Task: estimate the PBE result for In substituting for Si (site 2 of 3) in C<sub>5</sub>GeSi<sub>5</sub>Sn (R3) (1 out of 10).
Answer: substitution energy E<sub>sub</sub> 3.30 eV

Q: What does RPBE give for Pb substituting for Al in AlMgO<sub>4</sub>Sc (R3m) (1 out of 4) (remark: doubtful: it includes the strain energy of another functional's geometry)?
A: The substitution energy E<sub>sub</sub> is 7.04 eV.

Q: What does r2SCAN+rVV10 give for an isolated sheet of 2H-Te<sub>2</sub>W (2-layer slab)?
A: The cleavage energy is 0.38 J m-2.

Q: What does LDA give for a sheet of CrSBr (Pmmn) (1 layer)?
A: The electron affinity χ is 5.60 eV.

Task: estimate the PBEsol result for Fe2CoNi (P4/mmm).
Answer: wavenumber of the lowest-lying optical phonon at the Brillouin zone centre (negative if imaginary) 190.3 cm^-1

Q: What does LDA give for an isolated sheet of 2H-SSeW (3-layer slab)?
A: The m<sub>e</sub>* is 0.57 m₀.

Q: What does PBE+D4 give for a sheet of In3GaSe3S (Cm) (1 layer) (remark: doubtful: it includes the strain energy of another functional's geometry)?
A: The ΔH<sub>f</sub> is -0.45 eV/atom.

Q: What does r²SCAN give for L12 NiPt<sub>3</sub>?
A: The density of states within about 0.4 eV of the Fermi energy is 1.179 states/eV per atom and the maximum local spin moment is 1.115 μ_B.